r2SCAN+U run on V2Si2O7 in P-1 finished: pressure derivative of the band gap = -12.0 meV/GPa, theoretical volume deformation potential of the band gap aV = 2.06 eV, theoretical V(∂Eg^dir/∂V) = 2.02 eV, d ln M/d ln V = 0.24, incompressibility K = 171 GPa
DFT-r2SCAN run on LaCuSeS in P2_1/c finished: pressure derivative of the band gap = -18.6 meV/GPa, theoretical volume deformation potential of the band gap aV = 1.23 eV, theoretical V(∂Eg^dir/∂V) = 1.23 eV, incompressibility K = 66.0 GPa
DFT-r2SCAN run on Li4Ga3Si3O12Br in P-43n finished: pressure derivative of the band gap = 74.3 meV/GPa, theoretical volume deformation potential of the band gap aV = -4.39 eV, theoretical V(∂Eg^dir/∂V) = -4.51 eV, incompressibility K = 59.2 GPa
DFT-r2SCAN run on LaP7 in P2_1/c finished: pressure derivative of the band gap = -16.8 meV/GPa, theoretical volume deformation potential of the band gap aV = 1.00 eV, theoretical V(∂Eg^dir/∂V) = 0.78 eV, incompressibility K = 59.9 GPa